clean Si(111)-2×2 with adatoms, band of the antisymmetric B-H stretch of BH2 bonded to Si (one mode per cell) at the reacting site after the step BH3(g) → BH2* + H* (at an adatom and the nearest rest atom (bare Si and bare Si)), 1.5 nm² cell
functional: GGA-PBEsol
remark: the product may have lower forms
mean length of the stretching bonds: 1.207 Å

β-Si3N4(0001) with 6.0 NH2 and 6.0 NH per nm², band of the N-H stretch of hydrogen-bonded NH bonded to Hf and Si (one mode per cell) at the reacting site after the step N-H* + Hf(MeCp)2Me(OMe) → N-Hf(MeCp)2(OMe)* + CH4, 1.5 nm² cell
functional: r2SCAN+rVV10
remark: the product may have lower forms
mean length of the stretching bonds: 1.027 Å
Cartesian force constant between the bond's two atoms (along the bond): 36.0 eV/Å²
hydrogen-bond length from H to N: 2.05 Å

amorphous SiO2 with 4.1 OH per nm², band of the antisymmetric N-C stretch of CH3 bonded to N (mixed with the rock of CH3 bonded to N; one mode per cell) at the reacting site after the step O-H* + SiMe3(NMe2) → O-SiMe2(NMe2)* + CH4, 1.5 nm² cell
functional: rev-vdW-DF2
remark: one small patch, and a learned potential made the glass; the product may have lower forms
mean length of the stretching bonds: 1.479 Å

H-terminated Ge(110) (apart from the reaction site), band of the Si-H stretch of SiH3 bonded to Si (2 modes per cell) at the reacting site after the step Si2H6(g) → Si2H5* + H* (at two bonded surface atoms (bare Ge and bare Ge)), 1.4 nm² surface cell
functional: rev-vdW-DF2
remark: the product may have lower forms
mean length of the stretching bonds: 1.497 Å

adsorbate-free α-Al2O3(0001), band of the C-H stretch of CH3 bonded to Si (one mode per cell) at the reacting site after the step SiMe3(NMe2) → SiMe3* + NMe2*, 1.4 nm² surface cell
functional: GGA-PBEsol
remark: the product may have lower forms
mean length of the stretching bonds: 1.101 Å